Computed values

## Al5Ga3As6Sb2 (Cm)
HSE06 results
calculated smallest direct gap: 1.075 eV